DFT results

r²SCAN with spin–orbit coupling predicts that Cs₃Li₂ScBr₈ (P-3m1) has a spin splitting ΔEVB of 0.00 meV, an α (VB spin splitting) of 0.00 eV Å, a CB spin splitting of 0.00 meV and a spin-splitting coefficient αCB of 0.00 eV Å.
r2SCAN meta-GGA predicts that RbCoPaS₃ (Cmcm) has a Pa 5f-band center vs. EF (occupied states) of -1.89 eV, a S 3p orbital occupancy per atom of 4.6 and a S 3p-band center vs. EF (occupied states) of -4.12 eV.
r²SCAN with spin–orbit coupling gives CsIF8 (P4/nmm) a spin splitting ΔEVB of 0.00 meV, an α (VB spin splitting) of 0.00 eV Å, a CB spin splitting of 0.00 meV and a spin-splitting coefficient αCB of 0.00 eV Å.
r²SCAN+rVV10 predicts that K₂NaSbSe₄ (I-42m) has a formation energy relative to the convex hull of 0.0 meV atom⁻¹, a cohesion energy of 3.06 eV atom⁻¹, a crystallographic density Dx of 3.85 g/cm3 and a formation energy with SOC of -0.986 eV atom⁻¹.
r²SCAN+rVV10 gives K₄Sr₂TiP₄ (Cc) an electron effective mass mn* (density of states) of 6.7 mₑ, a Nc at 300 K of 4.4e+20 cm⁻³, an energy separation between the two lowest conduction bands of 0.05 eV, a mh of 4.8 mₑ, a m*_DOS,h of 3.9 mₑ and an effective DOS Nv (T = 300 K) of 2e+20 cm⁻³.
r²SCAN+rVV10 gives Na2TlCeSe4 (P2/m) a Ce-projected spin moment magnitude from a calculation with spin-orbit coupling of 0.75 μ_B and a net spin magnetisation including spin-orbit coupling of 0.73 μB per formula unit.
r2SCAN meta-GGA gives La₂W₂N₅ (P4/mmm) a resistivity × MFP, worst axis of 25.9 ×10⁻¹⁶ Ω m².
r²SCAN with spin–orbit coupling gives FeSi2 (Cmce) a spin splitting ΔEVB of 0.00 meV, an α (VB spin splitting) of 0.00 eV Å, a CB spin splitting of 0.00 meV and a spin-splitting coefficient αCB of 0.00 eV Å.
r2SCAN meta-GGA predicts that BaSr3Ca2 (Cmcm) has a volume of 53.2 Å3/atom.
r2SCAN meta-GGA predicts that Hf₄Ir₂Cu₃ (P-3m1) has a dNN(Cu–Cu) of 2.55 Å, a nearest-neighbour Hf–Ir distance of 2.64 Å and a nearest-neighbour Hf–Cu distance of 2.75 Å.
r2SCAN meta-GGA predicts that Co₂Rh₉Zn (P4/mmm) has a magnetization of 0.58 T and a Fermi-level spin polarization of -29 %.
r²SCAN+U predicts that CuMoO₄ (P-1) has a mean atoms-in-molecules (AIM) charge on Cu of 1.30 e, a mean atoms-in-molecules (AIM) charge on Mo of 2.84 e and a mean atoms-in-molecules (AIM) charge on O of -1.03 e.
r2SCAN meta-GGA gives Y₃NiRh₂In₃ (P-62m) a volume of 20.6 Å3/atom.
r2SCAN meta-GGA predicts that TiIrPtZn (I-4m2) (remark: metallic, and in good metals electrons carry most of the heat) has a carrier thermal conductivity at 300 K according to the Wiedemann–Franz law of 73 W m⁻¹ K⁻¹, a bulk/shear modulus ratio of 2.40, a longitudinal sound velocity vL of 4.98 km s⁻¹, a transverse sound velocity of 2.58 km s⁻¹, a vm of 2.88 km s⁻¹, a Debye temperature of 353 K and an amorphous limit of the lattice thermal conductivity of 0.95 W m⁻¹ K⁻¹.
r2SCAN meta-GGA gives La5Sc4Pt4 (I4/m) a net spin magnetisation including spin-orbit coupling of 0.03 μB per formula unit.
r²SCAN+rVV10 predicts that Sr₄Pd₃Bi₈ (P-4m2) has a real relative permittivity (n² − k²) at 633 nm of -7.1 and an Im(ε) at 633 nm of 6.4.
r²SCAN+rVV10 gives Ba3AgUS6 (R-3c) an electron band mass of 2.80 mₑ.
r2SCAN meta-GGA predicts that Sr₂Rh₃AuSn₄ (P-4m2) has a 450 nm reflectance of 47 %, a 550 nm reflectance of 54 %, a 633 nm reflectance of 59 % and a 650 nm reflectance of 59 %.
r²SCAN+rVV10 predicts that LuO(NO₃) (Aem2) has an electron band mass of 3.00 mₑ.
r²SCAN+rVV10 gives PbFCl-type CaBrF (P4/nmm) an ab-plane effective electron mass of 0.57 mₑ and an electron effective mass along the c axis of 2.1 mₑ.
r2SCAN meta-GGA predicts that K₃ErSc₂S₆ (C2/m) has a mean atoms-in-molecules (AIM) charge on K of 0.80 e, a mean atoms-in-molecules (AIM) charge on Er of 1.97 e, a mean atoms-in-molecules (AIM) charge on Sc of 1.90 e and a mean atoms-in-molecules (AIM) charge on S of -1.36 e.
r2SCAN meta-GGA gives Mn3Fe9Co (P1) a magnetization of 2.13 T and a Fermi-level spin polarization of -28 %.
r2SCAN meta-GGA gives PbHfCl₆ (P-31c) a r2SCAN Eg w/o SOC of 4.20 eV.
r2SCAN meta-GGA gives CuPt-type PtAg a bare intraband plasma frequency ħω_p of 7.14 eV, a smallest principal Drude plasma energy ħω_p of 5.54 eV, an energy of the lowest-lying plasmon of 23.57 eV, a plasmonic figure of merit −ε′/ε″ at 633 nm of 0.59, a solar absorptance αs (opaque) of 31 % and a visible light transmittance of a 10 nm film of 31 %.